| formula | symmetry | system | method | remark | result |
|---|---|---|---|---|---|
| amorphous ternary oxide containing indium and zinc in a mole ratio of 1 to 3 | - | O atom (neighbours Zn at 2.04 Å (which has 4 O), Zn at 2.04 Å (5 O), In at 2.11 Å (6 O), In at 2.21 Å (6 O)), defect-free, quenched sample 2, 1 eV broadening, energy scale calibrated to ZnO's measured peak | LAK with a full core hole on r²SCAN geometries | such values missed their lab check; a learned potential made the glass | onset of the O K-edge absorption (where the cross-section reaches 0.25 Mb) 531.74 eV; centroid of the O K-edge absorption (over 528 to 548 eV) 538.17 eV; peak energy of the O K-edge absorption (1st of 2 peaks) 534.8 eV; peak energy of the O K-edge absorption (2nd of 2 peaks) 538.5 eV |
| amorphous multicomponent oxide with In, Ga and Zn cations in a mole ratio of 1:3:6 | - | Zn atom (bonded to 3 O; 2.47 Å from the defect) at interstitial H (charge +1; as a hydroxyl; nearest metals Zn at 2.4 Å, Zn at 2.5 Å, Zn at 2.5 Å, Zn at 2.6 Å and Ga at 2.8 Å) | LAK on r²SCAN geometries | such values missed their lab check; a learned potential made the glass | quadrupole coupling C_Q of ⁶⁷Zn 52.4 MHz |
| bare Co(0001) surface | - | isopropoxodimethylaluminium adsorbed, 0.84 nm² cell, gas at 10 Pa | transition-state theory on r²SCAN+rVV10 | - | log10 of the equilibrium fractional coverage by the intact molecule, ignoring reactions (250 °C) 0.0 |
| non-crystalline InGaZnO4 formed by cooling at 270 kelvin per picosecond | - | O atom (bonded to 2 In and 1 Ga at 1.87 to 2.20 Å), defect-free, quenched sample 2 | r²SCAN | such values missed their lab check; a learned potential made the glass | quadrupole coupling C_Q of ¹⁷O 6.02 MHz; field-gradient asymmetry η 0.39 |
| gaseous HfCpBr2 | - | name: dibromo(cyclopentadienyl)hafnium | r²SCAN-D4//ωB97X-D3(BJ) | not checked against measurements; a ground state's spin is unsure | adiabatic electron affinity 0.75 eV; anion vertical detachment energy 0.89 eV |
| Ge(110), with one H on each top Ge atom | - | etch step (*Ge)(*GeH)2GeH + HCl(g) → (*Ge)(*GeH)2GeCl + H2(g) (HCl replacing H), 1.36 nm² cell | transition-state theory on HSE06-D3(BJ)//r²SCAN+rVV10 with a CCSD(T) cluster correction | r2SCAN+rVV10 missed its lab check on barriers | log10 of the rate of crossing the barrier in s⁻¹ (from the gas at 1 Torr, per free site, 25 °C) -22.4; log10 of the rate of crossing the barrier in s⁻¹ (from the gas at 1 Torr, per free site, 250 °C) -11.3; log10 of the rate of crossing the barrier in s⁻¹ (from the gas at 1 Torr, per free site, 600 °C) -5.3; log10 of the rate constant of crossing the barrier in s⁻¹ (from the adsorbed state, 25 °C) -15.4 |
| elemental tantalum | Im-3m | free-standing [100] nanowire (d = 1.32 nm), 25 atoms per repeat, 300 K, current along the wire | RPBE on rescaled r²SCAN geometries | not checked against measurements; functionals differ widely on its moments | ballistic conductance 22.7 G₀; ballistic conductance per cross-sectional area 1.26 ×10¹⁵ S/m²; ratio to the bulk's ballistic conductance per area 0.724; ratio to the bulk's conductivity (at the same constant relaxation time) 0.523; share of the ballistic conductance in the majority spin channel 51 % |
| benzene adsorbed on bare C54-TiSi2(001) | - | coverage 0.64 per nm², intact | r²SCAN+rVV10 | the thin slab distorts; the surface is metastable, as it has a lower form | shortest bond from adsorbate C to surface Ti 2.77 Å |
| RhH(PF3)2 adsorbed on Rh(111) | - | - | r²SCAN+rVV10//rev-vdW-DF2 | the same calculation in rev-vdW-DF2 missed its lab check; a bond is so stretched that an adsorbate may be little more than its pieces; a ligand is bound by another atom than usual; the slab's lower magnetic state isn't used | formation energy (against Rh(s), HF(g), PH3(g) and H2(g)) -6.25 eV |
| gas-phase reaction V(OiPr)4 + H2O → V(OH)(OiPr)3 + iPrOH | - | - | PBE0-D3(BJ) | not checked against measurements; the saddle lies below the separated products; the barrier from the reactants' complex may be much higher | activation enthalpy at 298 K (one step, from separated reactants) 16.1 kJ/mol; activation entropy at 298 K and 1 bar (one step, from separated reactants) -166 J/(mol K) |
| reactant complex (RC) for the addition reaction WOF4 + CH3OH → W(CH3O)(OH)F4 in the gas phase | - | singlet | PW6B95-D3(BJ)//ωB97X-D3(BJ) | not checked against measurements | enthalpy at 298 K relative to the separated reactants -41.9 kJ/mol |
| Ti_Cu substitutional defect at the (101) symmetric [010]-tilt grain boundary in θ-CuAl2 | - | one solute atom per 0.92 nm² | r²SCAN | not checked against measurements; a lower structure of the clean boundary exists; the solute relaxes over 1 Å off that site | segregation energy from a substitutional site in bulk CuAl2 (negative if bound) (most stable site) -0.43 eV |
| Ir–F bond cleavage in adsorbed IrF on Ir(111), leaving Ir* and F* | - | - | rev-vdW-DF2 | this method missed its lab check; the top lies below the separated reactants or products | activation barrier from the adsorbed reactant 1.37 eV |
| AlHI* → AlH* + I* on the Al-terminated Al3Ta(110) surface | - | - | r²SCAN+rVV10//rev-vdW-DF2 | the same calculation in rev-vdW-DF2 missed its lab check | activation barrier from the adsorbed reactant 0.53 eV |
| wolfram | Im-3m | Cl at a vacancy trap site, Cl next to 9 W, including the vacancy's formation, Cl taken from HCl with release of H2 | r²SCAN+rVV10 on rescaled r²SCAN geometries | not checked against measurements | solution energy (without zero-point energy) 5.33 eV; solution energy (with zero-point energy from r2SCAN) 5.32 eV |
| O vacancy near the interface of a SiO2 layer on the polar faces of GaN | - | 0.7 Å into the amorphous SiO2 from interface 1, the Ga face, (0001), of GaN against SiO2, total charge +2, reaction: H in the O vacancy + H on a nearby anion → the vacancy + H2 | r²SCAN + transition-state theory with a kT/h prefactor | one path at one site in one model; the reactants have a lower arrangement; not checked against measurements | log10 of the zero-point-corrected forward rate per second (at 125 °C) -5.3; log10 of the zero-point-corrected forward rate per second (at 400 °C) 2.4 |
| H-covered Si(001)-2×1 | - | reaction Ge (second layer) + Si (top layer) → Ge (top layer) + Si (second layer) (direct exchange between the top two layers; the two bonded atoms swap places directly, with no adatom or vacancy to help), 2.36 nm² cell | transition-state theory on r²SCAN+rVV10 | not checked against measurements; a bare dimer is flat rather than buckled in some state; a higher saddle may lie on the way | log10 of the rate constant of crossing the barrier in s⁻¹ (400 °C) -12.1; log10 of the rate constant of crossing the barrier in s⁻¹ (600 °C) -6.0; log10 of the rate constant of crossing the barrier in s⁻¹ (800 °C) -2.1; log10 of the rate constant of crossing the barrier in s⁻¹ (1000 °C) 0.5 |
| TS2 (Si–O bond cleavage, SiO2 model cluster Si(OSiH3)F2-OSiH3, aqueous H3PO4 + H3O⁺ etchant) | - | 3 further explicit waters, etchant at 1 mol/L, its parts already together, associative path; at this point: H transfer | ωB97M-V/SMD//B3LYP-D4 | - | Si-O Wiberg bond order (bond to the leaving group) 0.70; intrinsic atomic orbital charge on the central Si 1.98 e; intrinsic atomic orbital charge on the leaving O -1.01 e |
| gas-phase dissociation BCl3(py)⁺ → BCl3⁺ + pyridine | - | py: pyridine | ωB97M-V//ωB97X-D3(BJ) | not checked against measurements | dissociation energy at 0 K 3.11 eV |
| the reactant complex of the gas-phase oxidative addition Pt(CH3)2 + H2O → PtH(CH3)2(OH) | - | singlet | ωB97M-V//ωB97X-D3(BJ) | not checked against measurements | enthalpy at 298 K relative to the separated reactants -54.0 kJ/mol |
| gaseous CHClBr | - | name: bromochloromethyl radical | ωB97M-V without VV10//ωB97X-D3(BJ) | not checked against measurements | mean static electronic polarizability 7.40 Å³ |
| amorphous In-Ga oxide (In:Ga = 1:2) | - | O atom (bonded to 3 Ga at 1.86 to 1.91 Å), defect-free, quenched sample 2 | LAK on r²SCAN geometries | such values missed their lab check; a learned potential made the glass | quadrupole coupling C_Q of ¹⁷O 6.34 MHz |
| bare TiN(100) | - | hydridodimethylaluminium adsorbed, 1.16 nm² cell | r²SCAN+rVV10 | - | change in the cell's dipole moment on adsorption (positive if its positive end points outward) -0.16 e Å; change in work function on adsorption 0.22 eV; zero-point correction to the adsorption energy 0.10 eV; harmonic entropy of adsorption (250 °C, 1 bar) -208 J/(mol K) |
| S replacing one Pd atom in isolated 1L pentagonal PdS2 | - | - | dielectric-dependent range-separated hybrid r²SCAN | a charge is only barely stable | most stable charge with Fermi level in mid gap 0.00 e; highest stable charge 1 e; lowest stable charge -1 e |